Computed values

Q: What does LDA give for antimony substituting for cobalt in L12 VCo3 (1 in 24)?
A: The density of states within about 0.4 eV of the Fermi level is 0.981 states/eV per atom.

Q: What does PBEsol give for a thin film exposing the (11-20) face of MgIr2Zn6 (about 7 Å thick ({10-10} on the underlying hexagonal axes), with In for the outermost Zn)?
A: The work function is 4.17 eV.

Q: What does r²SCAN give for LuInTe2 (#8)?
A: The volume is 33.4 Å³/atom.

Q: What does r²SCAN give for a CdZn3S2Se2(010) slab (#8) (5.9 Å film)?
A: The electron affinity is 3.62 eV.

Task: estimate the r2SCAN+rVV10 result for silver substituting for copper in ScPd2Cu (#123) (1 in 8).
Answer: substitution energy 0.15 eV

Q: What does BEEF-vdW give for the (110) surface of IrNiCuAl (F-43m) (4.1 Å film) (remark: doubtful: it includes the strain energy of another functional's geometry)?
A: The surface energy is 1.89 J/m2.

Q: What does PBEsol give for the (010) surface of Cs2NaVO4 (P21/m) (9.2 Å film)?
A: The calculated band gap is 3.58 eV.

Task: estimate the vdW-DF-cx result for a neutral H interstitial in Ca6ZrSe8 (Fm-3m) (30-atom cell).
Answer: calculated widest gap near the Fermi level 1.742 eV and calculated gap between filled and empty levels 0.000 eV

Task: estimate the PBEsol result for boron substituting for germanium (site 5 of 6) in germanium disulfide (#7) (1 in 12).
Answer: net spin moment of the cell 1 μB and largest spin moment on one atom 0.154 μB

Q: What does PBEsol give for a Ta2W3Mo4(11-20) slab (#164) (4.5 Å film)?
A: The density of states within about 0.2 eV of the Fermi level is 0.938 states/eV per atom.

Task: estimate the r²SCAN result for a Ru3Co2Ni(11-20) slab (#156) (6.6 Å film) (remark: doubtful).
Answer: work function 4.39 eV

Q: What does r²SCAN give for La3AgAl3Ge2 (P-62m)?
A: The volume is 23.4 Å³/atom.